{"compound": "AlGa2N3", "space_group": "Imm2", "system": "neutral Al vacancy, 30-atom cell", "method": "r2SCAN meta-GGA", "mean outward shift of the defect site's first shell of neighbours [Å]": 0.218, "largest shift of a host atom [Å]": 0.248}